Computed values

## Ni₆Pd₃Fe₂Mn (Pmm2), +1.6% equibiaxial strain in (001)
DFT-PBEsol results
density of states within about 0.4 eV of the Fermi level: 0.815 states/eV per atom
spin polarisation near the Fermi level: -42.88 %
largest spin moment on one atom: 3.455 μB
energy relative to the unstrained cell: 4.708 meV/atom
mean in-plane stress, positive in tension: 3.836 GPa

## LiInTe2 (I4/mcm)
DFT-PBE results
lowest optical phonon at the zone centre (negative if imaginary): -130.7 cm⁻¹